First-principles data

TaNbC2 (P4/nmm), (100) surface, 6.3 Å film
functional: DFT-PBEsol
work function Φ: 4.18 eV

Ge6SSeTe4 (P1), neutral missing Te atom (V_Te) (site 1 of 4), 24-atom cell, chemical potentials of the pure elements
functional: hybrid DFT (HSE06)
remark: doubtful: it includes the strain energy of another functional's geometry
E_f: 2.05 eV

TiSi2C3 (11-20) surface (P3m1), 9.4 Å slab
functional: hybrid DFT (HSE06)
calculated lowest direct bandgap: 1.676 eV

Nb4W5 (100) surface (I4/mmm), 9.6 Å slab
functional: HISS
calculated bandgap: 0.00 eV

ScPd7As2 (100) surface (I4/mmm), 4.0 Å slab
functional: DFT-PBEsol
specific surface energy: 1.47 J/m2

CdHg2Te3 (Cc)
functional: Stillinger-Weber (force field)
volume per atom: 33.8 A^3/atom

HfAuAg (P4/mmm)
functional: r2SCAN+SOC
average DOS within approximately ±0.2 eV of the Fermi level: 0.458 states/eV per atom

NiV2F12 (P-1), sheet, 1-layer-thick film
functional: rVV10
CBM depth below vacuum: 7.11 eV

BaAlSnH, (11-20) film, thickness ≈ 11 Å, indices referred to the ordered cell
functional: WC
valence band maximum below the vacuum level: 3.63 eV

Ti6Pt7Al16 (Fm-3m), Si-for-Al substitution (Si_Al) (13-fold site), 1 of 16 replaced
functional: rVV10
remark: doubtful: it includes the strain energy of another functional's geometry
substitution energy: 1.27 eV

TaSn, (001) film, approximately 11 Å thick, with Ga on the outermost Sn sites
functional: hybrid DFT (HSE06)
calculated bandgap: 0.00 eV

ZrRuSi (Cc), neutral missing Si atom (V_Si) (next to 6 Ru and 3 Zr), 36-atom cell, chemical potentials of the pure elements
functional: rMS-RPBEl
remark: doubtful: it includes the strain energy of another functional's geometry
E_f: 3.11 eV